First-principles data

compound; system; method; minimum O-Ag distance between adsorbate O and surface Ag [angstrom]
O(ads) on bare Ag(111), atomic adsorption; coverage 0.87 per nm²; RPBE; 2.16